* YAG (Y3Al5O12) (Ia-3d), interstitial B: HSE06 (remark: a lower state may be missing; the carriers may be the host's own; a charge may not be stable; the host's gap may be too narrow; this method missed its lab check) (-2/-3) defect level above the top of the valence band 5.96 eV, (-2/-3) defect level below the bottom of the conduction band 0.33 eV
* zinc-blende BP (F-43m, cubic), Te_P defect: HSE06 + a hydrogenic model with r2SCAN's band mass (remark: this method missed its lab check) (+1/0) defect level above the top of the valence band 1.91 eV, (+1/0) defect level below the bottom of the conduction band 0.06 eV
* B1 N1 (F-43m, cubic), Sc_B defect: r2SCAN with HSE06 band edges + a polaron self-interaction correction (remark: less sure for a partly filled d or f shell; the host's gap may be too narrow) (+1/0) defect level above the top of the valence band 0.17 eV, (+1/0) defect level below the bottom of the conduction band 5.62 eV
* Al7 B1 N8 (Cm, monoclinic), Ru_i defect, an ordered alloy: DD-RSH-CAM (remark: a lower state may be missing; less sure for a partly filled d or f shell; this method missed its lab check) (0/-1) defect level above the top of the valence band 4.06 eV, (0/-1) defect level below the bottom of the conduction band 1.83 eV
* Ga1 N1, As_N–Ca_Ga complex, in its lowest form at each charge: r2SCAN (remark: its two charges lie on unlike sites or axes; not checked against measurements) (+1/0) defect level above the top of the valence band 0.09 eV, shift per unit pressure of the (+1/0) defect level measured from the valence band edge, ET − EV 4 meV/GPa, d[EC − ε(+1/0)]/dP 32 meV/GPa
* alpha-quartz SiO2 (P3221, trigonal), S_O–O_i complex, in its lowest form at each charge: HSE06 (remark: not checked against measurements) (0/-2) defect level above the top of the valence band 5.18 eV, shift per unit pressure of the (0/-2) defect level measured from the valence band edge, ET − EV 60 meV/GPa, d[EC − ε(0/-2)]/dP 45 meV/GPa
* Al8SbAs7 (F-43m), Rh on Al's site, an ordered alloy, on the 16e site with 3 As + 1 Sb neighbours at a mean 2.49 Å: G₀W₀@r2SCAN + r2SCAN relaxation energies (remark: less sure for a partly filled d or f shell; a charge may not be stable; not converged with the cell's size; not checked against measurements) (+2/+1) defect level above the top of the valence band 0.21 eV
* hexagonal La2O3, Ge_La defect, net spin 1 μB at charge 0 and 0 μB at charge -1, in a metastable form at charge -1: HISS (remark: one charge is never the lowest (negative U); this method missed its lab check) (0/-1) defect level above the top of the valence band 3.47 eV, (0/-1) defect level below the bottom of the conduction band 2.43 eV
* Rh interstitial in a-Si2N2O, mean over cells' lowest sites: PBEsol on r2SCAN geometries (remark: not checked against measurements; a learned potential made the glass; the guest binds to a flaw of the glass in some cells; inside a band) (+3/+2) defect level above the top of the valence band -0.83 eV
* Al1 N1, Y_Al–N_i complex, in its lowest form at each charge: r2SCAN (remark: not checked against measurements) (+1/0) defect level above the top of the valence band 1.27 eV, shift per unit pressure of the (+1/0) defect level measured from the valence band edge, ET − EV -5 meV/GPa, d[EC − ε(+1/0)]/dP 47 meV/GPa
* an extra Rh atom in amorphous GeSe, mean over cells' lowest sites: PBEsol on r2SCAN geometries (remark: not checked against measurements; a learned potential made the glass; charge or spin leaves the guest in some cells; an electronic state is unsure) (+1/-1) defect level above the top of the valence band 0.42 eV
* monoclinic ZrO2 (P21/c), N on O's site next to Nb on Zr's site, in its lowest form at each charge: DD-r2SCAN (remark: the pair may not be bound; its two charges lie on unlike sites or axes; not checked against measurements) (-1/-2) defect level above the top of the valence band 5.20 eV, shift per unit pressure of the (-1/-2) defect level measured from the valence band edge, ET − EV 32 meV/GPa, d[EC − ε(-1/-2)]/dP -30 meV/GPa